1. slab model of the monoclinic Hf0.5Zr0.5O2 (010) surface (P21/c, free-standing, 6 cation layers), Hf and Zr planes interleaved one by one, -3% applied biaxial strain, both faces bare: r2SCAN+rVV10 (remark: the same calculation in HSE06 missed its lab check; the k-mesh can miss a band edge) ionisation energy (from the bulk band edge, face with the higher vacuum level) 8.37 eV, ionisation energy (from the bulk band edge, face with the lower vacuum level) 8.33 eV
2. isolated slab with 8 metal-atom layers built from bulk ferroelectric Pca21 ZrO2 in the (101) orientation, bulk polarization along c, pristine surfaces: HSE06 on r2SCAN+rVV10 geometries (remark: this method missed its lab check; it may have no barrier to the lower form; only metastable; the k-mesh can miss a band edge) ionisation energy (from the bulk band edge, polarization's positive face) 6.57 eV, ionisation energy (from the bulk band edge, polarization's negative face) 8.41 eV
3. slab model of the monoclinic HfO2 (-101) surface (P21/c, free-standing, 8 cation layers), H2O coverage of 1 per 35 Å² on each side: one-shot HSE06 on r2SCAN+rVV10 orbitals and geometries (remark: not checked against measurements; sensitive to the arrangement of H; the k-mesh can miss a band edge) ionisation energy (mean of both faces) 7.74 eV, electron affinity (mean of both faces) 1.83 eV, calculated band gap (counting any surface states) 5.90 eV